Simulation summary

As1 F1 Zr1 (P-6m2), at 2 GPa
functional: vdW-DF-cx
volume: 15.4 Å³/atom

ordered In0.5Al0.5Sb (P-4m2), -2.25% biaxial strain in the (001) plane
functional: DFT (LDA)
volume: 30.4 Å³/atom

Pb5S2Se3 (R-3m)
functional: PET-OMat-S (machine-learned potential)
volume: 28.8 Å³/atom

Cd1 S1 Se3 Zn3 (R3m)
functional: SevenNet-l3i5 (machine-learned potential)
lowest optical phonon at the zone centre (negative if imaginary): 53.61 cm⁻¹

Se1 Sn3 Te2 (P-3m1), +1.2% biaxial strain in the (0001) plane
functional: DFT-PBE
remark: without LO-TO splitting
highest zone-center phonon frequency: 139 cm-1

In8SeS4Te3 (Cmm2), +0.75% uniaxial strain along [001]
functional: DFT-PBEsol
lattice constant a: 6.756 Å
lattice constant b: 11.41 Å
lattice constant c: 11.29 Å
density: 5.755 g/cm³
mean distance to the nearest neighbour: 2.766 Å
shortest distance from In to its first shell of neighbours: 2.499 Å

Al3 In2 P1 Sb4 (R3m), on the lattice of In2Ga3PSb4
functional: rSCAN
calculated band gap: 0.00 eV

Pt1 Ru1 Si2 Zr1 (I-4m2)
functional: PET-OMat-S (machine-learned potential)
shear modulus (Hill average): 85.18 GPa
Young's modulus (Hill average): 221.8 GPa
elastic constant C11: 290.8 GPa
elastic constant C12: 157.9 GPa
elastic constant C13: 112.0 GPa
elastic constant C33: 331.6 GPa